The reaction Nb-O + HF → Nb-F + H-O of one molecule with one Nb-O bond in Nb$_2$O$_5$ with an amorphous structure (one bond chosen as representative, 1.83 Å long, coordination 5 O at the attacked Nb and 2 Nb at the leaving O, angle at that O 136°) was studied in PBE0-D3(BJ) on r2SCAN+rVV10 geometries (remark: a learned potential made the glass), where its calculated gamma-point energy gap of the simulation cell before exposure to the molecule equals 5.09 eV and its calculated cell bandgap at the Γ point with the molecule adjacent, prior to reaction equals 5.08 eV.

Within PBE0-D3(BJ) on r2SCAN+rVV10 geometries, the reaction Si-Si + HCl → Si-Cl + H-Si of one molecule with one Si-Si bond in a-SiO_x with x = 1.75 (simulation cell: Si$_{40}$O$_{70}$) (low-product site with a 2.3 Å Si–Si bond, target Si bound to 3 O and 1 Si, leaving Si bound to 3 O and 1 Si inclined at 110°, 110° and 111° to the bond) (remark: the glass is a bond-switching model; the highest of 2 saddles) is found to have a calculated zone-center band gap of the transition-state supercell of 5.51 eV.

The reaction Si-H + HBr → Si-Br + H2 of one molecule with one Si-H bond in amorphous hydrogenated silicon-rich nitride (SiN:H) with 13 atomic percent hydrogen (simulation cell Si$_{52}$N$_{56}$H$_{16}$) (representative Si–H bond (1.48 Å) at an Si with 1 H, 2 N and 1 Si neighbours, the leaving H having 1 Si neighbours) was studied in PBE0-D3(BJ) on r2SCAN+rVV10 geometries (remark: the glass is a bond-switching model), where its calculated gamma-point energy gap of the simulation cell before exposure to the molecule equals 4.09 eV and its calculated zone-centre energy gap of the cell at the product geometry equals 4.09 eV.

Within PBE0-D3(BJ) on r2SCAN+rVV10 geometries, the reaction Ge-Se + HCl → Ge-Cl + H-Se of one molecule with one Ge-Se bond in GeSe$_2$ with an amorphous structure (breaking one 2.5 Å bond, chosen for its low saddle-point energy, between an attacked Ge with 3 Se ligands and a leaving Se linking 2 Ge at an angle of 93°) (remark: a learned potential made the glass) is found to have a calculated gamma-point energy gap of the simulation cell before exposure to the molecule of 2.39 eV, a calculated cell bandgap at the Γ point with the molecule adjacent, prior to reaction of 2.39 eV, a calculated zone-center band gap of the transition-state supercell of 2.62 eV and a calculated zone-centre energy gap of the cell at the product geometry of 2.43 eV.

The reaction La-O + H2S → La-SH + H-O of one molecule with one La-O bond in La$_2$Si$_2$O$_7$ with an amorphous structure (local geometry of one site picked for low-energy transition and final states: 2.64 Å bond from the attacked La (9 O ligands) to the leaving O (bound to 3 La, angles to the bond 95° and 138°)) was studied in PBE0-D3(BJ) on r2SCAN+rVV10 geometries (remark: a learned potential made the glass; the attacked bond doesn't fully break), where its calculated zone-center band gap of the transition-state supercell equals 6.73 eV and its calculated zone-centre energy gap of the cell at the product geometry equals 5.94 eV.

Within PBE0-D3(BJ) on r2SCAN+rVV10 geometries, the reaction Si-N + CH3OH → Si-OCH3 + H-N of one molecule with one Si-N bond in amorphous Si2N2O (at one 1.73 Å bond picked for a low transition state, with the attacked Si bonded to 1 O and 3 N, and the leaving N to 3 Si at angles of 93° and 156° to the bond) (remark: a learned potential made the glass; the attacked bond doesn't fully break) is found to have a calculated zone-centre energy gap of the cell at the product geometry of 5.08 eV.

Within PBE0-D3(BJ) on r2SCAN+rVV10 geometries, the reaction C-C + HBr → C-Br + H-C of one molecule with one C-C bond in a-C:H with a hydrogen content of 36 at.% (simulation cell C$_{96}$H$_{54}$) (low-product site with a 1.55 Å C–C bond, target C bound to 1 H and 2 C, leaving C bound to 1 H and 3 C inclined at 103°, 114° and 117° to the bond) (remark: the glass is a bond-switching model) is found to have a calculated gamma-point energy gap of the simulation cell before exposure to the molecule of 3.52 eV.

Within PBE0-D3(BJ) on r2SCAN+rVV10 geometries, the reaction Ge-Se + H2O → Ge-OH + H-Se of one molecule with one Ge-Se bond in GeSe with an amorphous structure (at one Ge–Se–Ge linkage of 94°, 2.4 Å breaking bond selected for a low-energy final state, target Ge bonded to 4 Se, leaving Se to 2 Ge) (remark: a learned potential made the glass; a higher saddle may lie on the way) is found to have a calculated zone-center band gap of the transition-state supercell of 1.98 eV.

The reaction B-N + HCl → B-Cl + H-N of one molecule with one B-N bond in sp²-bonded amorphous BN (attack at the B of one BN3 unit, 1.47 Å bond taken as typical, leaving N shared by 3 B at 110° and 122° to this bond) was studied in r2SCAN+rVV10 (remark: the glass is a bond-switching model; the molecule splits at another bond first), where its calculated zone-centre energy gap of the cell at the product geometry equals 2.61 eV.

The reaction Si-Si + HBr → Si-Br + H-Si of one molecule with one Si-Si bond in H$_{12}$Si$_{108}$ model of a-Si:H with 10% H (for one 2.35 Å bond taken as typical, between an attacked Si with 4 Si nearest neighbours and a leaving Si with 4, at 98°, 100° and 102° to the bond) was studied in PBE0-D3(BJ) on r2SCAN+rVV10 geometries (remark: a learned potential made the glass), where its calculated gamma-point energy gap of the simulation cell before exposure to the molecule equals 2.23 eV.

The reaction Si-C + CH3OH → Si-OCH3 + H-C of one molecule with one Si-C bond in amorphous SiBCN network in which 8% of the atoms are hydrogen (simulation cell Si$_{28}$B$_{24}$N$_{54}$C$_8$H$_{10}$) (attack at the Si of one SiN2C2 unit, 1.81 Å bond taken as typical, leaving C attached to 2 B and 2 Si at 81°, 104° and 132° to this bond) was studied in PBE0-D3(BJ) on r2SCAN+rVV10 geometries (remark: the glass is a bond-switching model; this glass's gap and easiest reactions may be those of defects; the attacked bond doesn't fully break), where its calculated zone-center band gap of the transition-state supercell equals 4.24 eV and its calculated zone-centre energy gap of the cell at the product geometry equals 4.21 eV.

The reaction Ti-O + HBr → Ti-Br + H-O of one molecule with one Ti-O bond in TiO$_2$ with an amorphous structure (local geometry of one site picked for low-energy transition and final states: 2.08 Å bond from the attacked Ti (5 O ligands) to the leaving O (bound to 2 Ti, 143° apart)) was studied in PBE0-D3(BJ) on r2SCAN+rVV10 geometries (remark: a learned potential made the glass), where its calculated gamma-point energy gap of the simulation cell before exposure to the molecule equals 4.97 eV.

The reaction Al-O + H2 → Al-H + H-O of one molecule with one Al-O bond in amorphous HfAl2O5 (at one 1.73 Å bond picked for a low product, with the attacked Al bonded to 4 O, and the leaving O to 3 Al at angles of 116° and 125° to the bond) was studied in PBE0-D3(BJ) on r2SCAN+rVV10 geometries (remark: a learned potential made the glass; the attacked bond doesn't fully break), where its calculated zone-center band gap of the transition-state supercell equals 6.17 eV and its calculated zone-centre energy gap of the cell at the product geometry equals 6.15 eV.

The reaction As-Se + HCl → As-Cl + H-Se of one molecule with one As-Se bond in amorphous As2Se3 (at one 2.42 Å bond picked as typical, with the attacked As bonded to 3 Se, and the leaving Se to 2 As at an angle of 100° to the bond) was studied in PBE0-D3(BJ) on r2SCAN+rVV10 geometries (remark: a learned potential made the glass; a higher saddle may lie on the way), where its calculated zone-center band gap of the transition-state supercell equals 2.21 eV.

The reaction Sn-O + HF → Sn-F + H-O of one molecule with one Sn-O bond in amorphous ZnSnO3 (at one 2.08 Å bond picked as typical, with the attacked Sn bonded to 6 O, and the leaving O to 2 Zn and 2 Sn at angles of 100°, 102° and 129° to the bond) was studied in PBE0-D3(BJ) on r2SCAN+rVV10 geometries (remark: a learned potential made the glass), where its calculated gamma-point energy gap of the simulation cell before exposure to the molecule equals 3.13 eV.

The reaction Si-O + CH3OH → Si-OCH3 + H-O of one molecule with one Si-O bond in OH-containing amorphous SiO$_2$ (OH/Si molar ratio 1/6, cell composition Si$_{36}$O$_{75}$H$_6$) (one bond chosen as representative, 1.62 Å long, coordination 4 O at the attacked Si and 2 Si at the leaving O, angle at that O 128°) was studied in PBE0-D3(BJ) on r2SCAN+rVV10 geometries (remark: the glass is a bond-switching model), where its calculated gamma-point energy gap of the simulation cell before exposure to the molecule equals 8.18 eV, its calculated cell bandgap at the Γ point with the molecule adjacent, prior to reaction equals 7.49 eV and its calculated zone-centre energy gap of the cell at the product geometry equals 7.64 eV.

Within PBE0-D3(BJ) on r2SCAN+rVV10 geometries, the reaction W-O + HCl → W-Cl + H-O of one molecule with one W-O bond in WO$_3$ with an amorphous structure (one bond chosen as representative, 1.93 Å long, coordination 6 O at the attacked W and 2 W at the leaving O, angle at that O 109°) (remark: a learned potential made the glass; its cells are open ones, with large voids; the attacked bond doesn't fully break) is found to have a calculated zone-center band gap of the transition-state supercell of 3.27 eV and a calculated zone-centre energy gap of the cell at the product geometry of 4.19 eV.

Within PBE0-D3(BJ) on r2SCAN+rVV10 geometries, the reaction S-S + CH3OH → S-OCH3 + H-S of one molecule with one S-S bond in GeS$_2$ with an amorphous structure (typical single bond, r = 2.05 Å, attacked S (1 S, 1 Ge), leaving S (1 S, 1 Ge, 101° to the bond)) (remark: a learned potential made the glass) is found to have a calculated gamma-point energy gap of the simulation cell before exposure to the molecule of 3.00 eV, a calculated cell bandgap at the Γ point with the molecule adjacent, prior to reaction of 2.99 eV and a calculated zone-centre energy gap of the cell at the product geometry of 2.98 eV.

Within PBE0-D3(BJ) on r2SCAN+rVV10 geometries, the reaction Sn-O + H2O → Sn-OH + H-O of one molecule with one Sn-O bond in SnO$_2$ with an amorphous structure (attack at the Sn of one SnO6 unit, 2.05 Å bond taken as typical, leaving O shared by 3 Sn at 102° and 130° to this bond) (remark: a learned potential made the glass; the attacked bond doesn't fully break) is found to have a calculated zone-center band gap of the transition-state supercell of 2.94 eV and a calculated zone-centre energy gap of the cell at the product geometry of 3.21 eV.

Within r2SCAN+rVV10, the reaction P-O + HCl → P-Cl + H-O of one molecule with one P-O bond in Si$_{28}$B$_6$P$_4$O$_{75}$ model of BPSG with three B and two P for every 14 Si (attack on P with 4 O ligands, at one bond of length 1.57 Å selected for a low TS, leaving O attached to 1 P and 1 Si at 151° relative to the bond) (remark: the glass is a bond-switching model; the highest of 3 saddles) is found to have a calculated zone-center band gap of the transition-state supercell of 5.48 eV.

Within PBE0-D3(BJ) on r2SCAN+rVV10 geometries, the reaction Hf-O + HCl → Hf-Cl + H-O of one molecule with one Hf-O bond in Hf$_2$Si$_2$O$_5$N$_2$ with an amorphous structure (at one 2.02 Å bond picked for a low transition state, with the attacked Hf bonded to 3 O and 2 N, and the leaving O to 1 Si and 1 Hf at an angle of 104° to the bond) (remark: a learned potential made the glass; the attacked bond doesn't fully break) is found to have a calculated zone-center band gap of the transition-state supercell of 4.97 eV and a calculated zone-centre energy gap of the cell at the product geometry of 4.99 eV.

The reaction Mg-O + H2 → Mg-H + H-O of one molecule with one Mg-O bond in MgSiO$_3$ with an amorphous structure (one representative scissile bond (2.21 Å), attacked Mg centre bound to 5 O, leaving-group O bound to 2 Si and 1 Mg at 90° and 120° to the scissile bond) was studied in PBE0-D3(BJ) on r2SCAN+rVV10 geometries (remark: a learned potential made the glass; the highest of 2 saddles), where its calculated zone-center band gap of the transition-state supercell equals 4.65 eV.

The reaction Ta-O + H2S → Ta-SH + H-O of one molecule with one Ta-O bond in Ta$_2$O$_5$ with an amorphous structure (at one Ta–O–Ta linkage of 133°, 1.94 Å breaking bond selected for a low-energy final state, target Ta bonded to 6 O, leaving O to 2 Ta) was studied in r2SCAN+rVV10 (remark: a learned potential made the glass; the attacked bond doesn't fully break; a higher saddle may lie on the way), where its calculated zone-center band gap of the transition-state supercell equals 2.99 eV.

The reaction Si-O + H2 → Si-H + H-O of one molecule with one Si-O bond in ZrSiO$_4$ with an amorphous structure (one bond chosen as representative, 1.64 Å long, coordination 4 O at the attacked Si and 2 Si at the leaving O, angle at that O 120°) was studied in PBE0-D3(BJ) on r2SCAN+rVV10 geometries (remark: a learned potential made the glass), where its calculated gamma-point energy gap of the simulation cell before exposure to the molecule equals 6.26 eV, its calculated cell bandgap at the Γ point with the molecule adjacent, prior to reaction equals 6.25 eV and its calculated zone-centre energy gap of the cell at the product geometry equals 6.27 eV.